Computed values

When trigonal Al1 Ga3 N4 in P3m1, No. 156 (-2.4% biaxial strain parallel to (10-10)) is calculated with PET-OMat-S (machine-learned potential), the energy difference ΔE with respect to the unstrained lattice is 16.14 meV/atom and the direction-averaged in-plane stress σ_ip (positive for tension) is -9.539 GPa.
We ran PBE on tetragonal O2 Zr1 in P4_2/nmc, No. 137 (+1% [001] uniaxial strain) and found that its energy difference ΔE with respect to the unstrained lattice is 0.750 meV/atom and its longitudinal stress in uniaxial tension (+) or compression (−) is 2.302 GPa.
When cubic Al3 Ga1 N4 in P-43m, No. 215 (+5.4% shear, axes [001] and [110]) is calculated with CHGNet 0.3.0 (machine-learned potential), the energy difference ΔE with respect to the unstrained lattice is 10.42 meV/atom and the τ is 5.541 GPa.
We ran LAK on trigonal C2 N5 Nb6 W1 in P3m1, No. 156 (+0.5% biaxial strain parallel to (0001)) (remark: doubtful: it includes the strain energy of another functional's geometry) and found that its energy difference ΔE with respect to the unstrained lattice is -9.257 meV/atom.
We ran PBE+D3(BJ) on orthorhombic Ba1 Te6 Zr1 in Amm2, No. 38 (+0.75% biaxial strain parallel to (001)) and found that its energy difference ΔE with respect to the unstrained lattice is 1.394 meV/atom and its direction-averaged in-plane stress σ_ip (positive for tension) is 0.873 GPa.
When orthorhombic O4 Si1 Ti1 in Cmmm, No. 65 (under uniaxial strain of +2% in the [001] direction, other dimensions fixed) is calculated with MACE-MPA-0 (machine-learned potential), the energy difference ΔE with respect to the unstrained lattice is 6.139 meV/atom and the longitudinal stress in uniaxial tension (+) or compression (−) is 10.34 GPa.
When monoclinic As4 Ge2 Sr3 in P2_1/c, No. 14 (+2% biaxial strain parallel to (001), zero out-of-plane strain) is calculated with PET-MAD-S 1.6 (machine-learned potential), the energy difference ΔE with respect to the unstrained lattice is 6.493 meV/atom and the direction-averaged in-plane stress σ_ip (positive for tension) is 1.819 GPa.
We ran rVV10 on monoclinic Ge2 Sb4 Se1 Te7 in Cm, No. 8 (-1.6% [010] uniaxial strain) and found that its energy difference ΔE with respect to the unstrained lattice is 1.344 meV/atom and its longitudinal stress in uniaxial tension (+) or compression (−) is -0.842 GPa.